First-principles data

Task: estimate the r²SCAN on r²SCAN+rVV10 geometries result for an O atom (bonded to C, and to 2 Ru of the surface) of intact adsorbed HCHO on (0001) face of ruthenium with 25% of its hcp hollows filled by oxygen in a 2×2 superstructure (coverage 0.99 × 10¹⁴ cm⁻²).
Answer: net Bader charge of the oxygen atom in the ground state -0.96 e, Bader charge of O with the core hole (hole charge included) -0.68 e and increase in the adsorbate's Bader electron population with the core hole (an overestimate of the charge transfer) 0.77

Q: What does transition-state theory on optB88-vdW//r²SCAN+rVV10 give for methoxytrimethylsilane adsorbed on amorphous Si3N4 surface with 4.3 NH2 nm⁻² and 4.3 NH nm⁻² (10 Pa gas pressure, 1.16 nm² cell) (remark: not checked against measurements; one patch of a glass that a learned potential made; the slab has a lower form)?
A: The log₁₀ of the equilibrium fractional surface coverage of the undissociated molecule at 250 °C, reactions excluded is -6.1.

Q: What does PBE0-D3(BJ) give for the gas-phase reaction Hf(CF3)(NMe2)3 → Hf(NMe2)3 + CF3 (remark: not checked against measurements)?
A: The DH_298 (bond dissociation enthalpy) is 337.5 kJ/mol and the ΔS_rxn at 298 K and 1 bar is 183 J/(mol K).

Task: estimate the r²SCAN + Boltzmann transport with a constant mean free path result for zirconium germanide (Zr5Ge3) [P63/mcm, #193] (structure optimized with r2SCAN) (remark: this method missed its lab check).
Answer: normal Hall coefficient at 295 K (low field along a, negative for n-type conduction) -1.93 ×10⁻¹⁰ m³/C, low-field ordinary Hall coefficient R_H at 295 K for B ∥ c 9.76 ×10⁻¹⁰ m³/C and ordinary Hall coefficient R_0 in the weak-field limit at 295 K, averaged over directions (negative for electron-like carriers) 1.97 ×10⁻¹⁰ m³/C

Q: What does a collision-limit estimate on CCSD(T)//PBE0-D3(BJ) give for the gas-phase reaction AlCl2(SMe) → AlCl2 + SMe (remark: not checked against measurements)?
A: The log10 of the upper limit to the high-pressure-limit rate constant (s⁻¹) at 200 °C is -22.2, the log10 of the upper limit to the high-pressure-limit rate constant (s⁻¹) at 300 °C is -15.1 and the log10 of the upper limit to the high-pressure-limit rate constant (s⁻¹) at 400 °C is -10.1.

Q: What does DFT (r2SCAN) give for RuAl [Pm-3m] (in compression along [110], other stresses relaxed) (remark: run without spin, though a magnetic state lies lower at the highest stress)?
A: The compressive load per unit instantaneous area at 0.8% axial shortening is 2.47 GPa, the compressive load per unit instantaneous area at 2% axial shortening is 6.34 GPa, the compressive load per unit instantaneous area at 4% axial shortening is 13.1 GPa, the compressive load per unit instantaneous area at 6% axial shortening is 20.1 GPa, the compressive load per unit instantaneous area at 8% axial shortening is 26.8 GPa and the compressive load per unit instantaneous area at 10% axial shortening is 32.6 GPa.

Task: estimate the DFT (r2SCAN) result for a Zn atom (bonded to 4 O at 1.88 to 2.00 Å) in amorphous InGaZnO4 of low density (5.24 g/cm³) (defect-free, quenched sample 1) (remark: such values missed their lab check; a learned potential made the glass).
Answer: C_Q (e²qQ/h) of ⁶⁷Zn -16.1 MHz and quadrupolar asymmetry 0.24

Q: What does transition-state theory on ωB97M-V//r²SCAN+rVV10 give for the reaction N-H* + Mo(NtBu)2(NMe2)2 → N-Mo(NtBu)2(NMe2)* + HNMe2 (Mo(NtBu)2(NMe2)2 = bis(tert-butylimido)bis(dimethylamido)molybdenum) on AlN(0001), with NH2 on three in four of the top Al atoms and NH3 on the rest (1.00 nm² cell, gas at 10 Pa) (remark: r2SCAN+rVV10 missed its lab check on sticking probabilities; a lower path may exist; the polar slab has an unscreened field)?
A: The base-10 logarithm of the reverse rate coefficient in s⁻¹ at 250 °C is 12.9 and the log10 of the reactive sticking probability at 250 °C is -12.0.

Task: estimate the DFT (PBEsol) result for interstitial F at the 1/2⟨111⟩ 71° mixed dislocation in Mo [Im-3m] (Burgers vector 1/2⟨111⟩, line along ⟨111⟩, glide plane (110), one defect per 8.1 Å of line).
Answer: distance between F and its closest neighboring atom at the core 2.13 Å, q_Löwdin(F) at the dislocation core -0.40 e, distance from the dislocation core center to the most stable site 2.0 Å and excess Voronoi volume of its most stable site in the clean dislocation core 6.2 %

Task: estimate the DFT (r2SCAN) result for the point defect F_{O} in baddeleyite-type hafnium(IV) oxide (O_3c site, charge state q = -1) (remark: sensitive to a small gap between the defect's levels).
Answer: radial force constant of the shortest F–Hf pair 5.4 eV/Å², bond-stretching force constant between fluorine and its 2nd closest hafnium atom 4.0 eV/Å², F–Hf bond-stretching force constant k (3rd closest Hf atom) 1.4 eV/Å², radial force constant of the shortest F–O pair 3.9 eV/Å² and bond-stretching force constant between fluorine and its 2nd closest oxygen atom 2.0 eV/Å²

Q: What does r²SCAN ΔSCF on r²SCAN+rVV10 geometries give for an O atom (in C6H20HfN3O3Zr; bonded to H and Hf; accepting an H bond from O) of the adsorbed product of the step Hf-O-H* + Zr(NMe2)4 → Hf-O-Zr(NMe2)3* + HNMe2 (earlier: HfCl4 binds at O-H and loses Cl as HCl, then H2O replaces the grafted group's Cl with OH, releasing HCl (three times)) on α-cristobalite SiO2(101) with 4.9 Q³ silanols/nm² (coverage 0.61 × 10¹⁴ cm⁻²) (remark: its lab check passed, but had no case like this; the product may have lower forms)?
A: The E_B(O 1s) (adsorbate-free surface E_vac = 0, calibrated to one experimental line) is 537.93 eV, the ΔE_B(O 1s) relative to the substrate line is -0.05 eV, the initial-state part of BE(O 1s) − BE(substrate O 1s) is 0.02 eV and the screening component of the substrate-referenced oxygen 1s binding-energy shift is -0.07 eV.

Q: What does RPBE//rev-vdW-DF2 give for HCOOH* dissociation into HCO* and OH* on Rh(111) with 9.9 preadsorbed CO per nm² (supercell area of 1.01 nm²) (remark: not checked against measurements)?
A: The Δ_rE for separately adsorbed species is 1.34 eV.

Q: What does DFT (r2SCAN) give for ZnO (hexagonal, P63mc) with 6.25% Ga occupancy on the Zn site (2.6×10²¹ cm⁻³) (periodic dopants in charge state q = 0, undoped lattice parameters from r2SCAN, w/o SOC) (remark: not checked against measurements)?
A: The dopant-induced VB edge shift (host-core reference) is -0.036 eV, the spectral weight P_Km(k) of the valence band edge state is 81 %, the Ga contribution to the valence band maximum is 0.1 %, the conduction-band shift ΔE_c relative to the undoped crystal, aligned at the host cores is -0.222 eV, the retained spectral weight at the conduction band minimum (CBM) is 97 % and the proportion of the CBM wavefunction residing on Ga is 5.9 %.

Q: What does DD-PBE0 on HSE06 geometries give for B on Si's site next to In on Si's site in diamond cubic Si [Fd-3m] (charge -1, spin 1/2, about C3v symmetry, nucleus: Si with 4 Si at 2.36 Å, 6.33 Å from the atom with the most spin, mean of 3 alike) (remark: the isotropic part lacks core polarization)?
A: The ²⁹Si isotropic hyperfine coupling constant is -2.24 MHz and the A_dip(²⁹Si) (A∥ = A_iso + 2A_dip) is -1.51 MHz.

Q: What does RPBE//r²SCAN+rVV10 give for gaseous InF2(CH3) (remark: only r2SCAN+rVV10 has a lab check's verdict)?
A: The E(dimer) − 2E(monomer), per dimer is -1.46 eV.

Q: What does r²SCAN + Boltzmann transport with a constant relaxation time give for yttrium dodecaboride [Fm-3m, #225] (structure optimized with r2SCAN) (remark: this method missed its lab check on Hall coefficients for a constant mean free path)?
A: The ordinary Hall coefficient for ω_cτ ≪ 1 at 295 K (R_H < 0 for electrons) is -4.53 ×10⁻¹⁰ m³/C.

Task: estimate the rev-vdW-DF2//r²SCAN+rVV10 result for the reaction C2H2(g) → C2H2* (addition to dangling bonds; one C atom bonds to each site) at an atom of a step's edge and a top atom bonded to it (bare Si and bare C) on H-precovered 4H-SiC(000-1) surface with bilayer steps, bare only where the reaction needs open sites (2.62 nm² supercell) (remark: r2SCAN+rVV10 missed its lab check on barriers).
Answer: barrier height referenced to the adsorbed state 0.19 eV, TS energy vs. separated reactants -0.16 eV, activation energy for the back reaction 2.55 eV and overall kinetic barrier (largest cumulative energy climb between any state and a later one) 0.19 eV

Task: estimate the rev-vdW-DF2 result for the band of the rock of CH3 bonded to N (the 3rd highest in wavenumber of 3 such; 6 modes per cell) at the reacting site after the step O-H* + Hf(NMe2)4 → O-Hf(NMe2)3* + HNMe2 on Ge(100)-(2×1), with one OH and one H on each dimer, and every OH on the same side of the row (1.3 nm² cell) (remark: the product may have lower forms).
Answer: harmonic freq. (intensity-weighted avg.) 1047 1/cm

Task: estimate the DD-PBE0 result for O-vacancy defect in an a-In-Zn-O film composition of In:Zn = 1:5 (atomic) (E_F − E_CBM = 0, Δμ = 0 with respect to ½O2) (remark: a learned potential made the glass; not checked against measurements).
Answer: standard deviation over samples of the formation energy at the most stable site, charge +2 0.24 eV and standard deviation over samples of the formation energy at the most stable site, charge 0 0.23 eV

Task: estimate the one-shot HSE06 on r²SCAN+rVV10 orbitals and geometries result for a freestanding ZrO2 membrane with (011) faces and 8 cation layers, derived from the polar oIII polymorph (Pca2_1) (ε_biaxial = -3%, 1 OH⁻(ads) on P+ and 1 H⁺(ads) on P− per cell of area 36 Å², polar axis ∥ [001]) (remark: not checked against measurements).
Answer: bulk energy difference ΔE (equally strained parent crystal minus unstrained monoclinic P21/c) 129.2 meV per cation

Task: estimate the r²SCAN+rVV10//rev-vdW-DF2 result for the reaction Mo((CH3)3CN)N* → MoN* + (CH3)3CN* on Mo/N-terminated β-Mo2N(001) (remark: this method puts whole depositions too far uphill; the program warned about an electronic state).
Answer: Δ_rE for separately adsorbed species 0.65 eV

Task: estimate the rev-vdW-DF2 result for the loss of one H atom from adsorbed CH3N(C)CH2CH2NC to the Al/Co-terminated CoAl(110) surface, leaving CH3N(C)CH2CHNC* and H*.
Answer: length of the breaking C-H bond in the transition state 1.72 Å, imaginary frequency of the transition state (magnitude, rigid slab) 918 1/cm, q_ads(TS), net Bader charge -1.38 e and E_ZPE(TS) − E_ZPE(IS) -0.25 eV

Task: estimate the PBE0-D3(BJ)//ωB97X-D3(BJ) result for the gas-phase dissociative ionization e⁻ + SiCl3(OiPr) → SiCl2(OiPr)⁺ + Cl + 2 e⁻ (remark: not checked against measurements).
Answer: 0 K thermochemical threshold energy 11.83 eV

Task: estimate the B2GP-PLYP-D3(BJ)//ωB97X-D3(BJ) result for the gas-phase ion-pair formation e⁻ + SiFClBr2 → SiFClBr⁺ + Br⁻ + e⁻ (remark: not checked against measurements).
Answer: 0 K thermochemical threshold energy 8.69 eV